Computed values

DFT-LDA gives TaNi2Al [Fm-3m] (on the lattice of HfNi2Al) a net magnetic moment of 0.0 μB/atom. DFT (r2SCAN) predicts that MgMnPt2 [Pmmm, orthorhombic] (under 3 GPa) has a theoretical band gap of 0.0 eV. DFT (PBEsol) gives TaW2S4 [C2/m] a lowest optical phonon at the zone centre (negative if imaginary) of 122.9 cm⁻¹. DFT (PBEsol) gives ZrAuZn2 [F-43m, cubic] a volume of 17 Å³/atom. DFT (PBEsol) gives GaAl2BN4 [I-42m] (at 6 GPa) a long-wavelength refractive index (mean over directions) of 2.272 and a birefringence (extraordinary less ordinary index) of -0.049. WC gives RbKCa2Sb2 [P4mm, tetragonal] a theoretical band gap of 1.5 eV. hybrid DFT (HSE06) gives MgTi2Zn [P4mm, tetragonal] a density of states within about 0.2 eV of the Fermi level of 0.515 states/eV per atom and a mean Fermi velocity of 4.214 10⁵ m/s. DFT (PBEsol) gives CuHg2GaTe2S2 [C2, monoclinic] a bulk modulus of 57 GPa. DFT (r2SCAN) gives Ca2SnGeAs4 [I-4] a lowest optical phonon at the zone centre (negative if imaginary) of 55.07 cm⁻¹. HSE12s gives In3Ge2Bi2 [C2/m, monoclinic] a theoretical band gap of 0.0 eV. DFT (r2SCAN) predicts that Mo2Sn3Sb [Fmm2, orthorhombic] has a formation energy of 0.0 eV/atom. DFT (PBEsol) predicts that Nb3TaMo4 [P4/mmm, tetragonal] has a lowest optical phonon at the zone centre (negative if imaginary) of 59.82 cm⁻¹. GFN1-xTB (tight binding) gives SiC [C2/m, monoclinic] (-3.6% uniaxial deformation along [100]) a lowest optical phonon at the zone centre (negative if imaginary) of 203.4 cm⁻¹. DFT (PBEsol) predicts that Ba3Sr5Sn16 [Pm, monoclinic] has a lattice constant a of 9.190 Å, a lattice constant b of 7.092 Å, a lattice constant c of 11.62 Å, a density of 6.028 g/cm³, a mean distance to the nearest neighbour of 3.107 Å and a β of the conventional cell of 90.70 °. r2SCAN0+SOC gives Ba4SeS2Te [Pmmm, orthorhombic] (+1% uniaxial deformation along [001]) a theoretical band gap of 3.3 eV. DFT (PBEsol) gives Cs2AgBiCl6 double perovskite (-1.6% biaxial strain parallel to (001)) a lowest optical phonon at the zone centre (negative if imaginary) of -33.43 cm⁻¹, a mean electronic relative permittivity of 4.543, a long-wavelength refractive index (mean over directions) of 2.131 and a birefringence (extraordinary less ordinary index) of -0.054. hybrid DFT (HSE06) predicts that K2CaZnF6 [Fm-3m] has a bulk modulus of 63 GPa. hybrid DFT (HSE06) gives Pt3Hg2 [P-3m1] a bulk modulus of 172 GPa. RPA@r2SCAN predicts that PtSi2 [Fm-3m, cubic] has a formation energy of -0.4 eV/atom. hybrid DFT (HSE06) predicts that Cu10InSn [C2/m] has a volume of 14 Å³/atom. DFT-LDA predicts that Ga4InSb5 [Imm2] has a theoretical band gap of 0.0 eV. DFT (PBEsol) predicts that MgTlSb [P4/nmm] has a theoretical smallest direct gap of 0.830 eV. DFT (PBEsol) predicts that CsK2BiF6 [R3, rhombohedral] (under 6 GPa) has a theoretical band gap of 4.8 eV. PET-MAD-S 1.6 (machine-learned potential) gives wurtzite MgTe (-3% uniaxial deformation along [11-20]) a lowest optical phonon at the zone centre (negative if imaginary) of 39.52 cm⁻¹.